- bismuth iridate pyrochlore: DFT-r2SCAN formation enthalpy -1.11 eV atom⁻¹
- cotunnite HfO2 (Pnma): DFT-r2SCAN formation enthalpy -3.69 eV atom⁻¹; vs expt.: HfO2 (monoclinic, P21/c): formation enthalpy -1144.7 kJ/mol (298 K)
- V2MoN3 (P-62m): DFT-r2SCAN formation enthalpy -1.07 eV atom⁻¹
- Co2ZrH4 (Fd-3m, No. 227): DFT-r2SCAN formation enthalpy -0.12 eV atom⁻¹
- Cs2RbGaOS2 (P21/c): DFT-r2SCAN formation enthalpy -1.50 eV atom⁻¹
- indium monoselenide (InSe) (Pnnm, No. 58): r2SCAN+rVV10 formation enthalpy -0.64 eV atom⁻¹; vs expt.: InSe (phase not stated): formation enthalpy -28 kcal/mol (298 K)
- Li3Ba2NbP4 (P-3m1): DFT-HSE06 formation enthalpy -0.95 eV atom⁻¹
- Cu15ScY2 (P6/mmm, No. 191): DFT-r2SCAN formation enthalpy -0.17 eV atom⁻¹
- Mo6ZrZn4N12 (P312, No. 149): r2SCANh formation enthalpy -0.59 eV atom⁻¹
- CuNi6Mn (Fm-3m, No. 225): DFT-r2SCAN formation enthalpy -0.04 eV atom⁻¹
- LiCuH2 (R-3m): DFT-r2SCAN formation enthalpy -0.13 eV atom⁻¹
- InNb5HfSb (Pmm2, No. 25): DFT-PBEsol formation enthalpy -0.16 eV atom⁻¹
- Ta2MgO4 (Pnnm, No. 58): DFT-HSE06 formation enthalpy -2.59 eV atom⁻¹
- ordered Ba0.5Ca0.5Sn3 (P4/mmm, No. 123): DFT (LDA) formation enthalpy -0.47 eV atom⁻¹
- palladium hydride (PdH) (Pbam, No. 55): DFT-r2SCAN formation enthalpy -0.08 eV atom⁻¹
- Al2C3N6 (R-3c, No. 167): DFT-r2SCAN formation enthalpy -0.53 eV atom⁻¹
- SnHfRb2Cs6O8 (P1, No. 1): DFT-r2SCAN formation enthalpy -1.90 eV atom⁻¹
- Mg6GeAsN2 (Fm-3m): DFT-r2SCAN formation enthalpy -0.67 eV atom⁻¹
- beryllium diphosphide (BeP2) (P2_1/c, No. 14): DFT-HSE06 formation enthalpy -0.41 eV atom⁻¹
- Be2ZnTe3 (I-4m2, No. 119): DFT-r2SCAN formation enthalpy -0.48 eV atom⁻¹
- AlCoSi (F-43m, No. 216): DFT-r2SCAN formation enthalpy -0.33 eV atom⁻¹
- NH4Ga4F12 (I-43m, No. 217): DFT-r2SCAN formation enthalpy -2.18 eV atom⁻¹
- Zr4Mg3N7 (I4/mmm, No. 139): DFT-PBEsol formation enthalpy -1.54 eV atom⁻¹
- LiYAlVN4 (I-4): DFT-r2SCAN formation enthalpy -1.34 eV atom⁻¹